Task: estimate the RPBE + a wind-force scattering model result for the Zr solute–vacancy exchange jump into a neighboring Cu site of Cu (space group Fm3̄m, No. 225) (2.53 Å jump with fractional vector 0, 0.5, 0.5) (remark: the same calculation in r2SCAN missed its lab check; may depend on the cell's size).
Answer: electron-wind coefficient K = Z*_wind ρ for current along the jump (negative for a push along the electron flow) -252 uOhm cm

Q: What does PBEsol + a wind-force scattering model give for the jump of one host Rh atom into a neighboring Rh vacancy in RhSi (space group Pnma) (3.09 Å jump with fractional vector 0, -1, 0) (remark: the same calculation in r2SCAN missed its lab check; may be far off, as the crystal has few carriers; its sign is often wrong in transition metals)?
A: The electron-wind coefficient K = Z*_wind ρ for current along the jump (negative for a push along the electron flow) is -125 uOhm cm.

Q: What does LAK + a wind-force scattering model give for the Mg solute–vacancy exchange jump into a neighboring Ag site of Ag (space group Fm3̄m, No. 225) (2.9 Å jump with fractional vector 0, 0.5, 0.5) (remark: the same calculation in r2SCAN missed its lab check)?
A: The electron-wind coefficient K = Z*_wind ρ for current along the jump (negative for a push along the electron flow) is -104 uOhm cm.

Task: estimate the r2SCAN + a wind-force scattering model result for the Mg solute–vacancy exchange jump into a neighboring Ru site of Ru (space group P6₃/mmc, No. 194) (2.7 Å jump with fractional vector 1, 1, 0) (remark: this method missed its lab check; its sign is often wrong in transition metals).
Answer: electron-wind coefficient K = Z*_wind ρ for current along the jump (negative for a push along the electron flow) 35 uOhm cm

Task: estimate the r2SCAN + a wind-force scattering model result for the Mg solute–vacancy exchange jump into a neighboring Mo site of Mo (space group Im3̄m, No. 229) (2.73 Å jump with fractional vector 0.5, 0.5, 0.5) (remark: this method missed its lab check; the calculated sign isn't robust; its sign is often wrong in transition metals).
Answer: electron-wind coefficient K = Z*_wind ρ for current along the jump (negative for a push along the electron flow) 19 uOhm cm

Task: estimate the RPBE + a wind-force scattering model result for the jump of one host Ir atom into a neighboring Ir vacancy in Ir (space group Fm-3m) (2.72 Å jump with fractional vector 0, 0.5, 0.5) (remark: the same calculation in r2SCAN missed its lab check; the calculated sign isn't robust; its sign is often wrong in transition metals).
Answer: electron-wind coefficient K = Z*_wind ρ for current along the jump (negative for a push along the electron flow) 23 uOhm cm

Q: What does PBEsol + a wind-force scattering model give for the exchange of a host Al atom with a neighboring Al vacancy in Al₃Ni (space group Pnma, No. 62) (2.72 Å jump with fractional vector -0.34, 0.11, 0.27, from the 8d Al site to an equivalent one) (remark: the same calculation in r2SCAN missed its lab check; its sign is often wrong in transition metals)?
A: The electron-wind coefficient K = Z*_wind ρ for current along the jump (negative for a push along the electron flow) is -109 uOhm cm.

Task: estimate the RPBE + a wind-force scattering model result for the exchange of a host Ni atom with a neighboring Ni vacancy in Ni₂Si (space group Pnma, No. 62) (2.61 Å jump with fractional vector 0.37, 0, 0.27, from the 4c Ni site whose nearest neighbor is Si at 2.32 Å to the 4c Ni site whose nearest neighbor is Si at 2.29 Å) (remark: the same calculation in r2SCAN missed its lab check; its sign is often wrong in transition metals).
Answer: electron-wind coefficient K = Z*_wind ρ for current along the jump (negative for a push along the electron flow) -79 uOhm cm

Task: estimate the r2SCAN + a wind-force scattering model result for the jump of one solute Si atom into a neighboring Au vacancy in Au (space group Fm-3m) (2.92 Å jump with fractional vector 0, 0.5, 0.5) (remark: this method missed its lab check; another atom leaves its site on the way).
Answer: electron-wind coefficient K = Z*_wind ρ for current along the jump (negative for a push along the electron flow) -249 uOhm cm

Task: estimate the RPBE + a wind-force scattering model result for the exchange of a host Cu atom with a neighboring Cu vacancy in CuAl (space group C2/m, No. 12) (2.63 Å jump with fractional vector -0.15, 0, -0.47, from the 4i Cu site whose nearest neighbor is Al at 2.38 Å to the 4i Cu site whose nearest neighbor is Al at 2.49 Å, cell with β = 125°) (remark: the same calculation in r2SCAN missed its lab check).
Answer: electron-wind coefficient K = Z*_wind ρ for current along the jump (negative for a push along the electron flow) -80 uOhm cm

Task: estimate the PBEsol + a wind-force scattering model result for the In solute–vacancy exchange jump into a neighboring Rh site of Rh (space group Fm3̄m, No. 225) (2.69 Å jump with fractional vector 0, 0.5, 0.5) (remark: the same calculation in r2SCAN missed its lab check; its sign is often wrong in transition metals).
Answer: electron-wind coefficient K = Z*_wind ρ for current along the jump (negative for a push along the electron flow) 46 uOhm cm